First-principles data

Q: What does r²SCAN give for tetragonal W<sub>2</sub>IrPt (P4/mmm)?
A: The elastic-constant Debye temperature T<sub>D</sub> is 407.7 K.

Task: estimate the GGA-PBEsol result for cubic CaTiF<sub>6</sub> (Fm-3m) (remark: without LO-TO splitting).
Answer: highest Γ-point phonon frequency 642 cm^-1

Task: estimate the r2SCAN+rVV10 result for Ge6SSeTe4 (P3m1) (-2% (0001) biaxial strain).
Answer: unit cell dimension a 3.987 angstrom, length of lattice vector c 21.75 angstrom, mass density 5.864 g/cm3, avg. NN distance r<sub>NN</sub> 2.707 angstrom, minimum first-shell distance around Te 2.760 angstrom and longest Te bond length in the first coordination shell 2.765 angstrom

Q: What does HSE06+D3(BJ) give for rhombohedral MgS<sub>2</sub>O<sub>6</sub> (R3)?
A: The formation energy from the elements is -1.7 eV/atom.

Q: What does PET-OMAD-S (machine-learned potential) give for tetragonal ScAl<sub>2</sub>N<sub>3</sub> (I-4m2) (at a pressure of 5 GPa)?
A: The mean atomic volume is 11 Å³ per atom.

Q: What does GGA-PBEsol give for TiO2 (Fd-3m)?
A: The lowest optical phonon frequency at Γ (imaginary shown as negative) is -116.7 cm^-1.

Task: estimate the PBEsol+SOC result for MnCu (P4/mmm).
Answer: total magnetic moment per atom 0.0 μ_B/atom

Q: What does rev-vdW-DF2 give for tetragonal BaAu<sub>3</sub>In (I4mm)?
A: The formation energy from the elements is -0.5 eV/atom.

Task: estimate the G0W0+BSE result for trigonal CaSiSeO<sub>6</sub> (P312) (fixed CaGeSeO<sub>6</sub> cell).
Answer: binding energy of the lowest Q = 0 exciton 1.649 eV, optical gap (lowest bright exciton) 4.346 eV and refractive index n at 589 nm with electron-hole interaction 1.861

Q: What does HSE06 give for cubic Mg<sub>2</sub>LaAg (F-43m) (remark: without LO-TO splitting)?
A: The highest Γ-point phonon frequency is 217 cm^-1.

Task: estimate the PET-OMAD-S (machine-learned potential) result for Sc2GaN3 (P3m1) (on the lattice of In2GaN3).
Answer: lowest optical phonon frequency at Γ (imaginary shown as negative) 105.0 cm^-1

Task: estimate the r²SCAN result for tetragonal AgAlSe<sub>2</sub> (P-4m2) (ε<sub>biax</sub> = +1.5% in the (001) plane) (remark: doubtful: two programs disagree under PBEsol).
Answer: average κ<sub>L</sub> at room temperature 1.841 W/m-K, κ<sub>L</sub> (⊥ c, 300 K) 2.218 W/m-K and average κ<sub>L</sub> at room temperature (isotopically pure) 1.851 W/m-K